Relaxed structures from a DFT study of a free-standing 1.66 nm diameter [10-10] nanowire of MoP (P-6m2); 84 atoms per repeat

They can include metastable forms, forms that only their symmetry keeps from distorting, and reference structures, such as a clean host or a free molecule. Many lattices were held, and may come from another functional.

A wire (42 Mo and 42 P atoms), relaxed in PBEsol:
84
Lattice="5.6048 0 0 0 27.6 0 0 -13.8 23.9023" pbc="T F F"
P 3.689 5.157 4.769
P 3.689 8.643 4.769
Mo 5.364 6.9 5.117
Mo 5.486 3.763 5.299
Mo 5.486 10.037 5.299
Mo 2.889 6.9 6.411
P 1.089 2.032 6.488
Mo 2.823 3.756 6.524
P 1.003 5.374 6.455
P 1.003 8.426 6.455
Mo 2.823 10.044 6.524
P 1.089 11.768 6.488
P 3.675 2.026 7.952
Mo 5.603 3.731 8.034
Mo 5.603 10.069 8.034
P 3.675 11.774 7.952
Mo 0.043 0.697 8.128
P 3.757 5.313 8.053
Mo 5.604 6.9 8.069
P 3.757 8.487 8.053
Mo 0.043 13.103 8.128
P 0.923 -0.93 9.546
P 0.923 14.73 9.546
Mo 2.819 3.73 9.608
P 0.945 5.298 9.625
Mo 2.8 6.9 9.614
P 0.945 8.502 9.625
Mo 2.819 10.07 9.608
Mo 2.778 0.591 9.698
P 0.954 2.151 9.659
P 0.954 11.649 9.659
Mo 2.778 13.209 9.698
P 3.753 2.162 11.205
Mo 5.6 3.741 11.23
P 3.751 5.317 11.195
Mo 0.005 6.9 11.224
P 3.751 8.483 11.195
Mo 5.6 10.059 11.23
P 3.753 11.638 11.205
P 3.724 -0.97 11.269
Mo 0.002 0.538 11.254
Mo 0.002 13.262 11.254
P 3.724 14.77 11.269
Mo 2.808 0.624 12.814
P 0.941 2.16 12.813
Mo 2.794 3.754 12.78
P 0.948 5.318 12.817
Mo 2.809 6.9 12.786
P 0.948 8.482 12.817
Mo 2.794 10.046 12.78
P 0.941 11.64 12.813
Mo 2.808 13.176 12.814
P 0.987 -0.941 13.036
P 0.987 14.741 13.036
Mo 5.544 0.68 14.344
P 3.758 2.186 14.342
P 3.758 11.614 14.342
Mo 5.544 13.12 14.344
Mo 0.023 3.748 14.408
P 3.75 5.304 14.389
Mo 0.003 6.9 14.407
P 3.75 8.496 14.389
Mo 0.023 10.052 14.408
Mo 2.824 0.684 15.749
Mo 2.825 13.116 15.749
Mo 2.793 6.9 15.948
Mo 2.785 3.728 15.969
P 0.946 5.311 15.973
P 0.946 8.489 15.973
Mo 2.785 10.072 15.969
P 0.886 1.983 16.09
P 0.886 11.817 16.09
P 3.841 1.979 17.456
Mo 5.6 3.732 17.473
Mo 5.6 10.068 17.473
P 3.841 11.821 17.456
P 3.791 5.366 17.562
Mo 0.072 6.9 17.608
P 3.791 8.434 17.562
Mo 2.7 3.723 18.699
Mo 2.7 10.077 18.699
Mo 2.556 6.9 18.891
P 0.902 5.123 19.205
P 0.902 8.677 19.205

A wire (42 Mo and 42 P atoms), relaxed in r2SCAN:
84
Lattice="5.6048 0 0 0 27.6 0 0 -13.8 23.9023" pbc="T F F"
P 3.693 5.11 4.688
P 3.693 8.69 4.688
Mo 5.36 6.9 5.065
Mo 5.518 3.76 5.208
Mo 5.518 10.04 5.208
P 1.088 2.009 6.398
P 1.011 5.365 6.39
Mo 2.909 6.9 6.351
P 1.011 8.435 6.39
P 1.087 11.791 6.398
Mo 2.839 3.73 6.471
Mo 2.839 10.07 6.471
P 3.685 1.991 7.93
P 3.685 11.809 7.93
Mo 0.009 3.719 7.986
P 3.757 5.297 8.016
Mo 0.007 6.9 8.022
P 3.757 8.503 8.016
Mo 0.009 10.081 7.987
Mo 0.06 0.671 8.059
Mo 0.06 13.129 8.059
P 0.909 -0.97 9.485
P 0.909 14.77 9.485
P 0.941 2.125 9.622
Mo 2.821 3.71 9.587
P 0.941 5.29 9.597
Mo 2.806 6.9 9.588
P 0.941 8.51 9.597
Mo 2.821 10.09 9.587
P 0.941 11.675 9.622
Mo 2.762 0.551 9.685
Mo 2.762 13.249 9.685
Mo 0 0.491 11.238
P 3.742 2.134 11.202
Mo 5.599 3.718 11.216
P 3.744 5.305 11.191
Mo 0.004 6.9 11.214
P 3.744 8.495 11.191
Mo 5.599 10.082 11.216
P 3.742 11.666 11.202
Mo 0 13.309 11.238
P 3.714 -1.003 11.272
P 3.714 14.803 11.272
Mo 2.802 0.589 12.83
P 0.926 2.132 12.818
Mo 2.793 3.732 12.795
P 0.941 5.306 12.821
Mo 2.807 6.9 12.795
P 0.941 8.494 12.821
Mo 2.793 10.068 12.795
P 0.926 11.668 12.818
Mo 2.802 13.211 12.83
P 0.975 -0.978 13.064
P 0.975 14.778 13.064
Mo 5.537 0.651 14.371
P 3.742 2.155 14.379
Mo 0.021 3.733 14.43
P 3.744 5.297 14.414
Mo 0.006 6.9 14.43
P 3.744 8.503 14.414
Mo 0.021 10.067 14.43
P 3.742 11.645 14.379
Mo 5.537 13.149 14.371
Mo 2.845 0.653 15.818
Mo 2.845 13.147 15.818
Mo 2.791 3.72 16.013
P 0.94 5.298 16.009
Mo 2.797 6.9 15.991
P 0.94 8.502 16.009
Mo 2.791 10.08 16.013
P 0.894 1.955 16.118
P 0.894 11.845 16.118
P 3.83 1.964 17.545
Mo 0.009 3.713 17.531
Mo 0.009 10.087 17.531
P 3.83 11.836 17.545
P 3.791 5.358 17.626
P 3.791 8.442 17.627
Mo 0.086 6.9 17.671
Mo 2.715 3.724 18.788
Mo 2.715 10.076 18.788
Mo 2.544 6.9 18.945
P 0.891 5.085 19.297
P 0.891 8.715 19.297

A wire (42 Mo and 42 P atoms, net moment 2.2 μB), relaxed in r2SCAN:
84
Lattice="5.6048 0 0 0 27.6 0 0 -13.8 23.9023" pbc="T F F"
P 3.628 5.152 4.649
P 3.635 8.653 4.653
Mo 5.337 6.9 5.045
Mo 5.479 3.775 5.142
Mo 5.479 10.036 5.163
P 1.051 2.064 6.388
P 0.994 5.353 6.386
Mo 2.879 6.899 6.35
P 0.999 8.444 6.385
P 1.076 11.749 6.401
Mo 2.835 3.746 6.462
Mo 2.835 10.054 6.463
P 3.684 2.018 7.914
P 3.69 11.78 7.918
Mo 0.004 3.711 7.995
P 3.758 5.302 8.011
Mo 0.01 6.899 8.015
P 3.76 8.497 8.013
Mo 0.011 10.086 7.997
Mo 0.059 0.674 8.07
Mo 0.066 13.122 8.069
P 0.944 -0.956 9.497
P 0.939 14.758 9.494
P 0.961 2.123 9.631
Mo 2.829 3.717 9.586
P 0.947 5.292 9.592
Mo 2.81 6.899 9.591
P 0.946 8.505 9.593
Mo 2.829 10.083 9.586
P 0.959 11.671 9.63
Mo 2.795 0.559 9.68
Mo 2.787 13.239 9.682
Mo 0.016 0.495 11.247
P 3.756 2.142 11.204
Mo 0.008 3.722 11.217
P 3.752 5.307 11.193
Mo 0.01 6.899 11.209
P 3.752 8.492 11.194
Mo 0.006 10.076 11.219
P 3.754 11.657 11.204
Mo 0.012 13.302 11.24
P 3.733 -1.001 11.272
P 3.731 14.802 11.269
Mo 2.819 0.593 12.829
P 0.94 2.139 12.822
Mo 2.803 3.738 12.796
P 0.948 5.309 12.82
Mo 2.814 6.9 12.802
P 0.948 8.49 12.822
Mo 2.802 10.062 12.796
P 0.939 11.662 12.821
Mo 2.817 13.208 12.827
P 0.996 -0.973 13.071
P 0.992 14.772 13.062
Mo 5.557 0.658 14.373
P 3.755 2.157 14.38
Mo 0.028 3.738 14.43
P 3.75 5.298 14.421
Mo 0.01 6.899 14.428
P 3.75 8.502 14.42
Mo 0.027 10.062 14.43
P 3.755 11.644 14.378
Mo 5.557 13.145 14.37
Mo 2.853 0.653 15.818
Mo 2.849 13.145 15.818
Mo 2.793 3.716 16.005
P 0.943 5.302 16.012
Mo 2.8 6.9 15.996
P 0.943 8.497 16.011
Mo 2.792 10.085 16.003
P 0.897 1.974 16.129
P 0.895 11.827 16.129
Mo 0.003 3.724 17.536
Mo 0.005 10.076 17.536
P 3.826 11.803 17.548
P 3.823 1.995 17.551
P 3.778 5.358 17.632
P 3.779 8.445 17.631
Mo 0.066 6.9 17.669
Mo 2.684 3.724 18.818
Mo 2.677 10.077 18.814
Mo 2.517 6.902 18.962
P 0.842 5.106 19.33
P 0.836 8.691 19.334
